Simulation summary

1. K$_2$GeBr$_4$ [C2/m, monoclinic], ε$_{biax}$ = +0.5% in the (001) plane: r²SCAN volume 32.2 Å³ per atom
2. GaMnSi [I4/mmm, tetragonal], ε$_{biax}$ = +1% in the (001) plane: PBEsol volume 13.3 Å³ per atom
3. SrCa3N4H2 [P1]: PBEsol volume 15.1 Å³ per atom
4. KCaBr3 [Cmcm]: vdW-DF-C09 volume 30.8 Å³ per atom